At the DFT (PBEsol) level, neutral Pd_V in VPd4Cu3 (space group Pmma, #51) (32-site supercell, all Δμ = 0 relative to the elemental phases) (remark: doubtful: the cells may be in different spin or electronic states, so their differences needn't come from the stated change) shows a formation enthalpy of 0.24 eV.